* NbMgSr$_{2}$O$_{6}$ [#12], biaxial ε$_{∥}$ = -3%, (001) plane: DFT-r2SCAN longest distance from Nb to its first shell of neighbours 1.966 Å, strain normal to the (001) plane 2.471 %
* PdNb$_{2}$Ta$_{8}$ [#12], -1.6% strain applied along the [010] axis: DFT-r2SCAN longest distance from Nb to its first shell of neighbours 2.846 Å, mean transverse strain 0.594 %
* ordered Ta$_{0.25}$Nb$_{0.75}$P$_{2}$ [#1], biaxial ε$_{∥}$ = +2.4%, (001) plane: DFT-r2SCAN longest distance from Nb to its first shell of neighbours 3.373 Å, strain normal to the (001) plane -1.566 %
* Nb$_{3}$ZrSi$_{2}$ [#42]: DFT-r2SCAN longest distance from Nb to its first shell of neighbours 3.382 Å
* ordered Ta$_{0.5}$Nb$_{0.5}$Mo [#47], biaxial ε$_{∥}$ = -2%, (010) plane: DFT-r2SCAN longest distance from Nb to its first shell of neighbours 2.775 Å, strain normal to the (010) plane 2.180 %
* NbVCN [#12], at 12 GPa: DFT-r2SCAN longest distance from Nb to its first shell of neighbours 2.186 Å, change in volume -3.679 %
* Nb$_{10}$Ta [#12], at 15 GPa: DFT-r2SCAN longest distance from Nb to its first shell of neighbours 2.805 Å, change in volume -7.133 %
* VNb$_{3}$O$_{8}$ [#47], -1.6% strain applied along the [100] axis: DFT-r2SCAN longest distance from Nb to its first shell of neighbours 2.064 Å, mean transverse strain 0.511 %
* GaNb$_{3}$N [#63], biaxial ε$_{∥}$ = +0.8%, (001) plane: DFT-r2SCAN longest distance from Nb to its first shell of neighbours 2.222 Å, strain normal to the (001) plane -0.573 %
* NbOBrI2 [C2/m], +1% biaxial strain in the (010) plane: r²SCAN+D3(BJ) longest distance from Nb to its first shell of neighbours 1.928 Å, strain normal to the (010) plane -0.050 %
* PdMoNb$_{6}$ [#65], at 6 GPa: DFT-r2SCAN longest distance from Nb to its first shell of neighbours 3.322 Å, change in volume -2.866 %
* Ga$_{4}$Nb$_{3}$Ti [#25], biaxial ε$_{∥}$ = +3%, (001) plane: DFT-r2SCAN longest distance from Nb to its first shell of neighbours 3.307 Å, strain normal to the (001) plane -1.802 %
* Nb3MoAs6 [Cm], at 12 GPa: DFT-r2SCAN longest distance from Nb to its first shell of neighbours 2.682 Å, change in volume -9.356 %
* Ti$_{2}$NbZr$_{3}$Ge$_{4}$ [#38], biaxial ε$_{∥}$ = -0.8%, (100) plane: DFT-r2SCAN longest distance from Nb to its first shell of neighbours 2.786 Å, strain normal to the (100) plane 0.735 %
* NbWGe2Si2 [C2/m], at 10 GPa: DFT-r2SCAN longest distance from Nb to its first shell of neighbours 2.685 Å, change in volume -4.694 %
* NbHf$_{3}$O$_{8}$ [#65], +3% strain applied along the [010] axis: DFT-r2SCAN longest distance from Nb to its first shell of neighbours 2.188 Å, mean transverse strain -0.577 %
* Nb$_{2}$PtS$_{6}$ [#12], biaxial ε$_{∥}$ = -1.2%, (001) plane: r²SCAN+D3(BJ) longest distance from Nb to its first shell of neighbours 2.612 Å, strain normal to the (001) plane 0.318 %
* Nb5Ni [Cmmm]: DFT-r2SCAN longest distance from Nb to its first shell of neighbours 3.299 Å
* Mo$_{13}$Nb$_{3}$ [#38], biaxial ε$_{∥}$ = -2.4%, (001) plane: DFT-r2SCAN longest distance from Nb to its first shell of neighbours 2.785 Å, strain normal to the (001) plane 2.320 %
* Nb$_{2}$V$_{9}$ [#12], at 9 GPa: DFT-r2SCAN longest distance from Nb to its first shell of neighbours 2.641 Å, change in volume -4.347 %
* Mo$_{8}$W$_{2}$Nb [#12], biaxial ε$_{∥}$ = -2.4%, (010) plane: DFT-r2SCAN longest distance from Nb to its first shell of neighbours 2.738 Å, strain normal to the (010) plane 1.680 %
* NbInS$_{3}$ [#11], biaxial ε$_{∥}$ = +0.5%, (100) plane: r²SCAN+D3(BJ) longest distance from Nb to its first shell of neighbours 2.625 Å, strain normal to the (100) plane -0.274 %
* Hf2NbSnS8 [P2/m], -1% uniaxial strain along [001]: r²SCAN+D3(BJ) longest distance from Nb to its first shell of neighbours 2.495 Å, mean transverse strain 0.236 %
* Nb3Ru5Ni4 [Pmmm], -2% biaxial strain in the (100) plane: DFT-r2SCAN longest distance from Nb to its first shell of neighbours 2.699 Å, strain normal to the (100) plane 2.075 %
* Co$_{2}$Nb$_{2}$GeSi [#26], at 16 GPa: DFT-r2SCAN longest distance from Nb to its first shell of neighbours 2.876 Å, change in volume -5.997 %
* TiNb$_{2}$N$_{3}$ [#71], biaxial ε$_{∥}$ = -3%, (100) plane: DFT-r2SCAN longest distance from Nb to its first shell of neighbours 2.223 Å, strain normal to the (100) plane 2.606 %
* Nb2Mo3Se10 [Cm], -2.4% biaxial strain in the (001) plane: r²SCAN+D3(BJ) longest distance from Nb to its first shell of neighbours 2.616 Å, strain normal to the (001) plane 0.802 %
* Nb$_{2}$Ti$_{3}$C$_{4}$ [#12], biaxial ε$_{∥}$ = -2.4%, (010) plane: DFT-r2SCAN longest distance from Nb to its first shell of neighbours 2.184 Å, strain normal to the (010) plane 1.301 %
* InNbO4 [P2/c], +1% uniaxial strain along [010]: DFT-r2SCAN longest distance from Nb to its first shell of neighbours 2.160 Å, mean transverse strain -0.311 %
* Nb3W2Mo3 [Immm], +2% biaxial strain in the (001) plane: DFT-r2SCAN longest distance from Nb to its first shell of neighbours 3.266 Å, strain normal to the (001) plane -1.846 %